Computed values

cubic KBaHgSb in F-43m, (110) surface plane, d_slab = 11.6 Å
functional: HSE06 hybrid DFT
computed smallest direct gap: 1.350 eV

NiAgCu5 in I4mm
functional: DFT (PBEsol)
bulk modulus B_0: 165 GPa

monoclinic Zn2Sn2PAs3 in C2, Ge_P, 1 out of 4
functional: SCAN+rVV10
remark: doubtful: it includes the strain energy of another functional's geometry
energy of substitution: 1.06 eV

monoclinic Mn3PtNi4 in C2/m
functional: r2SCAN meta-GGA
near-Fermi-level density of states (DOS, window half-width ≈ 0.4 eV): 0.541 states/eV per atom
spin polarisation in the vicinity of the Fermi level: -37.48 %
maximum local spin moment: 3.813 Bohr magnetons

NbNi2 in Cmcm, (100) surface, 7.8 Å film
functional: vdW-DF3-opt1
remark: doubtful: it includes the strain energy of another functional's geometry
surface energy σ: 2.75 J/m^2

r-TiAl2, Co_Ti, 1 out of 8
functional: r2SCAN meta-GGA
remark: doubtful
energy of substitution: 1.43 eV

tetragonal YZnIn6 in P4/mmm, neutral Zn_Y, 32-atom supercell, referenced to the pure elements
functional: DFT-LDA
remark: doubtful: it includes the strain energy of another functional's geometry
E_form: 2.54 eV

SrMg6Au4 in P-6m2, neutral Mg vacancy (12-fold site), 33-atom cell, from the pure elements
functional: r2SCAN meta-GGA
E_form: 1.24 eV

tetragonal LaMnFeSi2 in I-4m2, neutral Si_Mn, 25-atom supercell
functional: PBEsol+DMFT
largest lasting magnetic moment of any d shell in the paramagnetic regime: 2.706 Bohr magnetons
instantaneous d-shell moment (maximum over sites): 3.084 Bohr magnetons

orthorhombic TiCu6Al in Pmm2, Si_Al, 1 out of 4
functional: DFT (PBEsol)
near-Fermi-level density of states (DOS, window half-width ≈ 0.4 eV): 0.475 states/eV per atom

trigonal Pt5Se9Te in P3m1, neutral V_Se (site 7 of 9), 45-atom supercell
functional: GFN1-xTB (tight binding)
near-Fermi-level density of states (DOS, window half-width ≈ 0.4 eV): 0.336 states/eV per atom

Sr2SnS3Se in Ama2, neutral Sn-on-Sr antisite (7-fold site), 28-atom cell, from the pure elements
functional: PET-OMat-S (machine-learned potential)
E_form: 3.58 eV

TiNb5Co3Ni3 in Imm2
functional: r2SCAN meta-GGA
computed energy band gap: 0.00 eV

orthorhombic Hf2Nb2CN2 in Imm2
functional: vdW-DF3-opt1
remark: doubtful: it includes the strain energy of another functional's geometry
ΔH_f: -1.25 eV per atom

Ca5Y3S8 in R-3m, Hf substituting for Ca (site 1 of 3), 1 in 10
functional: r2SCAN+SOC
remark: doubtful
energy of substitution: 2.81 eV

monoclinic Ba4Sr2Ca3 in C2/m
functional: r2SCAN meta-GGA
lattice parameter along the a axis: 20.13 Å
lattice constant b: 4.943 Å
length of lattice vector c: 10.56 Å
density: 2.808 g/cm3
average distance from each atom to its closest neighbor: 4.076 Å
lattice angle β of the conventional cell: 108.1 degrees

trigonal TaNbW2Se8 in P3m1, neutral V_Se (site 2 of 8), 36-atom supercell, referenced to the pure elements
functional: r2SCAN+rVV10
E_form: 3.71 eV

triclinic Co2Se2BrCl in P-1
functional: SCAN+rVV10
remark: doubtful
reciprocal of the direction-averaged inverse hole effective mass: 1.941 m_0

monoclinic NbTi5O12 in C2/m
functional: r2SCAN meta-GGA
lattice parameter along the a axis: 8.841 Å
lattice constant b: 6.575 Å
length of lattice vector c: 7.188 Å

trigonal CsScCdCl6 in P312, (11-20) surface plane, d_slab = 13.3 Å
functional: DFT (PBEsol)
electron affinity (EA): 3.87 eV

rhombohedral HgGa4Sb4Te in R3m, (11-20) surface plane, d_slab = 6.5 Å
functional: HSE06 hybrid DFT
computed energy band gap: 0.75 eV

MgHgZn2Se3S in Cm
functional: r2SCAN meta-GGA
reciprocal of the direction-averaged inverse hole effective mass: 0.411 m_0
modulus of rigidity (Hill average): 21.19 GPa
Young's modulus E in the Hill approximation: 56.67 GPa
ΔE_mix vs. Cm MgHgZn2Se4 and Cm MgHgZn2S4: -9.224 meV per atom
Poisson's ratio (Hill): 0.338
polycrystalline P-wave velocity: 4.027 km/s

monoclinic Mg2Cd2S2TeSe in Pm
functional: mTASK
electron band mass: 0.28 m_0

BaCaCdPAs in Cmc21, (010) surface, 8.6 Å film
functional: vdW-DF
ionization energy: 1.99 eV